* Bi₂Se₂ICl in P3m1, No. 156, 1:1 superlattice: PET-OMat-S+D3(BJ) (machine-learned potential) average volume per atom 31.7 A^3/atom
* MoWIrPt5 in Amm2, 1 + 1 superlattice: PET-OMat-S (machine-learned potential) formation energy from the elements -0.22 eV atom⁻¹
* B₄SbAsP₂ in Pm, No. 6, 2:2 superlattice: r²SCAN hole eff. mass (directional harmonic avg.) 0.323 m₀
* HfAuGa in F-43m, No. 216: r²SCAN average nearest-neighbor distance ⟨dNN⟩ 2.690 Å, lattice constant a 6.213 Å, average distance d_avg from Ga to the 4 nearest atoms 2.690 Å
* YLuBi2O8 in P-1, 2 + 2 superlattice: GGA-PBEsol average volume per atom 12.8 A^3/atom
* CdSiN₂ in I-42d, No. 122: DFT-LDA (remark: doubtful: it includes the strain energy of another functional's geometry) formation energy from the elements -1.08 eV atom⁻¹
* V₂CoIrNi₂Si₆ in Pm, No. 6, 1:1 superlattice: r2SCAN+rVV10 average volume per atom 13.6 A^3/atom
* ZrRhPdAg in Pmmm, No. 47: SCAN optical reflectance for 589 nm light 61.22 %, refractive index at 589 nm 5.946, extinction coefficient at 589 nm 3.617, refractive index at 193 nm 1.148, extinction coefficient at 193 nm 1.992
* HfTiAs in Cmm2, No. 35, 2:2 superlattice: r²SCAN average volume per atom 17.6 A^3/atom
* Li₂MnBr₂Cl₂ in Cmmm, No. 65, 1:1 superlattice: GGA-PBEsol average volume per atom 21.1 A^3/atom
* TaMoVCrC₂ in Pm, No. 6, 2:2 superlattice: r²SCAN density ρ 9.552 g/cm³, average nearest-neighbor distance ⟨dNN⟩ 2.041 Å, lattice constant a 5.136 Å, lattice parameter b 2.954 Å, c 9.273 Å, interaxial angle β in the conventional cell 93.80 deg
* Sc₄Mn₄Si₃Ge in Pm, No. 6: r²SCAN calculated bandgap energy 0.00 eV
* CoRuCuAl₂ in Pmn2₁, No. 31, 2:2 superlattice: r²SCAN density ρ 7.410 g/cm³, average nearest-neighbor distance ⟨dNN⟩ 2.492 Å, lattice constant a 2.925 Å, lattice parameter b 5.826 Å, c 14.60 Å, average distance d_avg from Ru to the 8 nearest atoms 2.564 Å
* MnRhCoAl in F-43m, No. 216: RPA@PBEsol (remark: doubtful: it includes the strain energy of another functional's geometry) formation energy from the elements -0.49 eV atom⁻¹
* W₂Co₅Ir₅ in Pmma, No. 51, 2:2 superlattice: SevenNet-0 (machine-learned potential) polycrystalline shear modulus in the Voigt-Reuss-Hill approximation 50.40 GPa, Young's modulus E in the Hill approximation 141.8 GPa, polycrystalline Poisson's ratio ν (Hill average) 0.407, polycrystalline longitudinal sound velocity 4.375 km/s, transverse wave speed cT in a polycrystalline solid 1.732 km/s, elastic-constant Debye temperature TD 246.2 K
* HfZrRh2Pd2Ag2 in Pmmm, 1 + 1 superlattice: SCAN average volume per atom 15.9 A^3/atom